YBCO (Ba2YCu3O7) by DFT (r2SCAN) → Δa/a (%) per 1% ΔV/V 0.23, Δb/b (%) per 1% ΔV/V 0.20, Δc/c0 in percent at a ΔV/V0 of 1% 0.56
Ce3Ni2B2N3 (space group I4/mmm) by DFT (r2SCAN) → Δa/a (%) per 1% ΔV/V 0.34, Δc/c0 in percent at a ΔV/V0 of 1% 0.31
SrCu2As2 (space group I4/mmm) by DFT (r2SCAN) (remark: In frozen waves, with the same functional and other k-points, the mode nearest to the one at 26i cm⁻¹ lies at 42i, so that frequency is doubtful) → Δa/a (%) per 1% ΔV/V 0.21, Δc/c0 in percent at a ΔV/V0 of 1% 0.58
Ba3Sc2F12 (space group P4/mbm) by DFT (r2SCAN) → Δa/a (%) per 1% ΔV/V 0.35, Δc/c0 in percent at a ΔV/V0 of 1% 0.30
CsNb(PO4)2 (space group C2/m, no. 12) by DFT (r2SCAN) → Δa/a (%) per 1% ΔV/V 0.35, Δb/b (%) per 1% ΔV/V 0.03, Δc/c0 in percent at a ΔV/V0 of 1% 0.59
Ta2Mo2C3 (space group C2/m, no. 12) by DFT (r2SCAN) → Δa/a (%) per 1% ΔV/V 0.37, Δb/b (%) per 1% ΔV/V 0.30, Δc/c0 in percent at a ΔV/V0 of 1% 0.41
InGaO3 (space group R-3, no. 148) by DFT (r2SCAN) → Δa/a (%) per 1% ΔV/V 0.29, Δc/c0 in percent at a ΔV/V0 of 1% 0.43
Ba2ErCu3O6 (space group P4/mmm) by DFT (r2SCAN) → Δa/a (%) per 1% ΔV/V 0.17, Δc/c0 in percent at a ΔV/V0 of 1% 0.66
BaTi2O5 (space group C2, no. 5) by DFT (r2SCAN) → Δa/a (%) per 1% ΔV/V 0.20, Δb/b (%) per 1% ΔV/V 0.23, Δc/c0 in percent at a ΔV/V0 of 1% 0.55
LaIr3Ge2 (space group P6/mmm, no. 191) by DFT (r2SCAN) → Δa/a (%) per 1% ΔV/V 0.38, Δc/c0 in percent at a ΔV/V0 of 1% 0.24
Ba4HfTi3O12 (space group I4mm, no. 107) by DFT (r2SCAN) → Δa/a (%) per 1% ΔV/V 0.25, Δc/c0 in percent at a ΔV/V0 of 1% 0.50
Be2Sn2As3P (space group C2) by DFT (r2SCAN) → Δa/a (%) per 1% ΔV/V 0.34, Δb/b (%) per 1% ΔV/V 0.32, Δc/c0 in percent at a ΔV/V0 of 1% 0.33